Calculated properties

Calculations on Au2Nb [P6/mmm, hexagonal] with OFR2 yield a density of states within about 0.4 eV of the Fermi level of 0.379 states/eV per atom. Calculations on the Ir_Co defect in Co4CuNb [F-43m, cubic] (1 in 16) with HSE06 (remark: doubtful: the cell isn't fully relaxed) yield a density of states within about 0.4 eV of the Fermi level of 0.370 states/eV per atom, a spin polarisation near the Fermi level of -12.07 %, a net spin moment of the cell of 23.8 μB and a largest spin moment on one atom of 2.075 μB. Calculations on the Te_B defect in B2V3 [P4/mbm, tetragonal] (1 in 12) with LDA yield a density of states within about 0.4 eV of the Fermi level of 0.439 states/eV per atom. Calculations on the Nb_W defect in TiV4W [F-43m, cubic] (1 in 4) with WC yield a density of states within about 0.4 eV of the Fermi level of 1.426 states/eV per atom. With vdW-DF2, we obtain for Ba substituting for Sr in SrCaAu2Sn2 [P-3m1] (1 in 6) (remark: doubtful) a density of states within about 0.4 eV of the Fermi level of 0.405 states/eV per atom. Calculations on the Ir_Pt defect in L12 MnPt3 [Pm-3m, cubic] (16.7% Ir) with OFR2 yield a density of states within about 0.4 eV of the Fermi level of 0.834 states/eV per atom, a spin polarisation near the Fermi level of 35.07 %, a net spin moment of the cell of 7.984 μB and a largest spin moment on one atom of 3.732 μB. Calculations on the Ti_V defect (site 1 of 2) in Mo3V4 [R-3m, rhombohedral] (1 in 16) with LDA yield a density of states within about 0.4 eV of the Fermi level of 1.007 states/eV per atom. Calculations on a neutral W vacancy in Ti2WNi [P4/mmm] (32-atom cell) with mTASK yield a density of states within about 0.4 eV of the Fermi level of 0.848 states/eV per atom. Calculations on the Al_In defect (next to 4 Ag and 8 Ti) in AgIn3Ti4 [Fmmm, orthorhombic] (1 in 12) with PBEsol yield a density of states within about 0.4 eV of the Fermi level of 1.025 states/eV per atom. With r2SCAN, we obtain for the P_Ge defect in GeSc2Te [P6_3/mmc, hexagonal] (1 in 8) a density of states within about 0.4 eV of the Fermi level of 0.259 states/eV per atom. With PBEsol, we obtain for the V_P^{0} defect (site 3 of 3) in AlGa3NP3 [R3m, rhombohedral] (32-atom cell) a density of states within about 0.4 eV of the Fermi level of 0.136 states/eV per atom. Calculations on the Vac_V^{0} defect (site 4 of 5) in IrV11 [C2/m, monoclinic] (24-atom cell) with r²SCAN+SOC yield a density of states within about 0.4 eV of the Fermi level of 1.236 states/eV per atom. With PBEsol, we obtain for Al8Ni7Si [I4/mmm, tetragonal] (close pair) a density of states within about 0.4 eV of the Fermi level of 0.333 states/eV per atom and an interaction energy of the pair (negative for attraction) of 0.080 eV. Calculations on the Cu_i^{0} defect in As2In3Sb [P-3m1, trigonal] (24-atom cell) with PBEsol+D3(BJ) yield a density of states within about 0.4 eV of the Fermi level of 0.444 states/eV per atom. With PBEsol, we obtain for the Y_i^{0} defect in Mg2Y3 [P4/mmm, tetragonal] (40-atom cell) a density of states within about 0.4 eV of the Fermi level of 1.154 states/eV per atom. With vdW-DF2, we obtain for the Co_Ir defect in Al2IrLa [R3m, rhombohedral] (1 in 16) a density of states within about 0.4 eV of the Fermi level of 0.681 states/eV per atom.